DFT results

Co3MnF12 (space group P-1) by HSE06 -> volume 13 Å³/atom
Ta$_{3}$SiC (space group Cmcm) by r²SCAN -> volume 14 Å³/atom
TlAlF$_{6}$ (space group P4$_{1}$22) by PBE0 -> computed least direct gap 5.84 eV, computed band gap with spin-orbit coupling 5.82 eV, density 3.82 g/cm³, energy above competing phases 26 meV/atom
Nb$_{6}$AlSn (space group Pm$\bar{3}$) by PBE -> formation energy -0.2 eV/atom
PbFeO$_{4}$ (space group P2/c) by r2SCAN+U -> largest atomic moment 3.34 μB, magnetisation 0.00 T, lead of parallel spins over the best other order -24 meV per magnetic atom
KCdAs (space group P6$_{3}$/mmc) by HSEsol -> magnetic moment 0.0 μB/atom
Co$_{5}$InGa$_{4}$ (space group P4/mmm) by r²SCAN -> magnetic moment 0.1 μB/atom
LiHS·H2O (space group Cmc21) by optB86b-vdW -> volume 12 Å³/atom
Ni3Fe2Te2O12 (space group P1) by r²SCAN -> largest atomic moment 3.81 μB, magnetisation 0.68 T, lead of parallel spins over the best other order -31.3 meV per magnetic atom
GdLu$_{2}$ScAl$_{4}$ (space group P4/mmm) by r²SCAN -> formation energy -0.4 eV/atom
GdIr4B (space group Cmmm) by r²SCAN -> volume 15 Å³/atom
Tl$_{2}$PdCl$_{4}$F$_{2}$ (space group I4/mmm) by HSE06 -> computed least direct gap 1.72 eV
K$_{2}$LiMoCl$_{6}$ (space group R3), double counting: following, kelvin: 600 by PBEsol+DMFT at 600 K, paramagnetic -> gap of the paramagnet by DMFT 0.6 eV, paramagnet's largest lasting local moment along one axis by DMFT 2.8 μB, largest instantaneous local moment along one axis by DMFT 3.01 μB
Rb$_{4}$RhO$_{4}$ (space group I4/m) by r²SCAN -> magnetic moment 0.0 μB/atom
LiNi4O5 (space group I4/m) by r2SCAN+U -> magnetic moment 0.0 μB/atom
K3NiSiO5 (space group P-1) by r²SCAN -> largest atomic moment 0.68 μB
MgIn$_{2}$S$_{4}$ (space group P3m1) by r²SCAN -> magnetic moment 0.0 μB/atom
RbLuF4 (space group P21/m) by PBEsol, at 300 K with vibrations -> volume at 300 K with vibrations by PBEsol 14.58 Å³ per atom
CsReON$_{2}$ (space group Pbcm) by r²SCAN -> computed band gap 2.4 eV
LuScO$_{3}$ (space group Cmcm) by HSE06 -> volume 12 Å³/atom
MoMn$_{3}$B$_{4}$ (space group Pm) by r²SCAN -> magnetic moment 0.9 μB/atom
Sr$_{2}$CrTaO$_{6}$ (space group Fm$\bar{3}$m), double counting: following, kelvin: 600 by PBEsol+DMFT at 600 K, paramagnetic -> gap of the paramagnet by DMFT 2.6 eV, paramagnet's largest lasting local moment along one axis by DMFT 2.9 μB, largest instantaneous local moment along one axis by DMFT 3.04 μB
Ni$_{3}$VTe$_{4}$ (space group P$\bar{4}$3m) by r²SCAN -> density 6.58 g/cm³, energy above competing phases 56 meV/atom, cohesive energy 3.72 eV/atom, states at Fermi level 0.50 per eV per atom
Zr4Ni3Be5 (space group Pm), no spin by r²SCAN -> shear modulus 65 GPa, Young's modulus 167 GPa
Ba$_{3}$Se$_{2}$Cl$_{2}$ (space group R$\bar{3}$m) by r²SCAN -> magnetic moment 0.0 μB/atom
KNaSb2S4 (space group P1) by r2SCAN+rVV10 -> density 3.48 g/cm³, energy above competing phases 47 meV/atom, cohesive energy 3.29 eV/atom
YbAuZn (space group P6$_{3}$/mmc) by PBE -> magnetic moment 0.0 μB/atom
La$_{3}$GaBr$_{3}$ (space group Pm$\bar{3}$m) by PBE -> density 5.19 g/cm³, energy above competing phases -46 meV/atom, cohesive energy 4.19 eV/atom, states at Fermi level 0.26 per eV per atom
α-Sr2VO4 (space group I4/mmm) by PBE+U -> density 5.02 g/cm³
YPtGe (space group P63/mmc) by r²SCAN -> density 9.87 g/cm³, cohesive energy 5.72 eV/atom, states at Fermi level 0.618 per eV per atom
Ra$_{2}$LaReO$_{6}$ (space group Fm$\bar{3}$m) by HSE06 -> computed band gap 1.2 eV
Be2(PO4)F (space group P21) by r²SCAN -> volume 10 Å³/atom